monoclinic zirconium oxide (P21/c), complex of a Ga-for-Zr substitution and a Ga-for-Zr substitution by PBE0 -> binding energy (positive if they attract) (Ga_Zr(-1) + Ga_Zr(-1) → Ga_Zr–Ga_Zr(-2)) 0.04 eV
Ba3Ir4Ga4 (I-43m), 193Ir Mössbauer spectrum by r2SCAN -> quadrupole splitting (Ir) -2.55 mm/s, field gradient Vzz (Ir) -16.5 ×10²¹ V/m², field gradient's asymmetry (Ir) 0.00
SrMg2(PO4)2 (P-3), at 300 K by r2SCAN -> four phonon percent of heat carrying phonons scattering 11, tunnelling percent of conductivity 15
CrMnRuSi (I-4m2) by r2SCAN -> resistivity times mean free path along worst axis 19.4 ×10⁻¹⁶ Ω m², spin polarisation of current -13 %
LiY2IrO6 (P21/c) by r2SCAN -> calculated band gap with spin-orbit coupling 0.39 eV
Zr5Ti (P-62m) by r2SCAN -> electrons outside the atoms per formula unit 0.02
ZrSiO4 (I41/amd), F on O's site next to F on O's site by r2SCAN -> lowest energy found relative to the nearest pair (charge +2, 3.38 Å apart) -0.04 eV, lowest energy found relative to the nearest pair (charge +2, 4.06 Å apart) 0.08 eV, lowest energy found relative to the nearest pair (charge +2, 4.16 Å apart) -0.06 eV, lowest energy found relative to the nearest pair (charge +2, 4.21 Å apart) 0.15 eV, lowest energy found relative to the nearest pair (charge +2, 4.55 Å apart) -0.06 eV, lowest energy found relative to the nearest pair (charge +2, 4.92 Å apart) -0.03 eV
Ir4Zn3Ga (I4/mmm) by r2SCAN -> field gradient Vzz (Ir) 2.08 ×10²¹ V/m², field gradient's asymmetry (Ir) 0.94, quadrupole coupling size (Ir) 41.0 MHz, highest NQR line (Ir) 23.3 MHz